First-principles data

* Cu5O2(PO4)2 (P-1): r²SCAN shifted to the HSE06 gap threshold energy for direct absorption of 1 per micrometer 3.58 eV, computed absorption edge offset above Eg 0.17 eV, threshold energy for direct absorption of 10 per micrometer 3.72 eV, linear absorption coefficient (direct transitions, 589 nm) 0.00 per μm, η_max of an ideal 0.5 μm thick solar cell (direct transitions only) 1.0 %
* NaTa(AsO4)2 (C2/m): r²SCAN+SOC magnitude of the valence-band spin splitting 0.00 meV, α (VB spin splitting) 0.00 eV Å, spin-orbit-induced spin splitting in the conduction band 0.00 meV, CB spin-splitting coefficient α 0.00 eV Å
* HfFeBC (P4/nmm): r2SCAN net magnetic moment μ 0.00 μ_B/atom
* LiNd4AgO8 (Cmmm): r²SCAN shifted to the HSE06 gap long-wavelength limit of the optical refractive index n∞ 2.14, high-frequency relative permittivity 4.58, refractive index at a wavelength of 589 nm 2.23, long-wavelength birefringence 0.260, birefringence value (Δn) at λ = 589 nm 0.340, threshold energy for direct absorption of 1 per micrometer 2.89 eV
* La4AuBr5 (C2/m): r²SCAN+rVV10 interband imaginary permittivity ε″ at 3 eV 3.4, interband imaginary permittivity ε″ at 5 eV 1.9
* ordered TiSe1.5S0.5 (P-3m1): r²SCAN+rVV10 C11 124 GPa, C12 27.8 GPa, C13 12.0 GPa, C33 38.8 GPa, C44 13.1 GPa, C14 -3.8 GPa
* La4Rh7Ga6 (Im-3m): r2SCAN L* 75, a* -1, CIELAB b* -5, colour coordinate C* (CIELAB) 5
* NH4VP2O7 (P21/c): r²SCAN+U saturation magnetization 0.15 T
* LaCo2Ge2 (P4/nmm): r2SCAN occupation n_5d per La atom 2.3, La 5d-band center vs. EF (occupied states) -2.80 eV, occupation n_4f per La atom 0.2, La 4f-band center vs. EF (occupied states) -1.64 eV, occupation n_3d per Co atom 7.9, Co 3d-band center vs. EF (occupied states) -1.71 eV
* Ti4CoSn (P4/mcc): r2SCAN Vzz(Ti) 2.22 ×10²¹ V/m², asymmetry parameter of the electric field gradient at Ti 0.27, absolute value of eQV_zz/h at the titanium nucleus 13.3 MHz, highest ν_NQR(Ti) 2.82 MHz, Vzz(Co) 1.80 ×10²¹ V/m², asymmetry parameter of the electric field gradient at Co 0.00
* RbLi6IrO6 (R-3m): r2SCAN average Bader charge of Rb 0.79 e, average Bader charge of Li 0.88 e, average Bader charge of Ir 1.99 e, average Bader charge of O -1.34 e
* NiPdTe (Pnma): r2SCAN L* 77, a* 2, CIELAB b* 8, colour coordinate C* (CIELAB) 8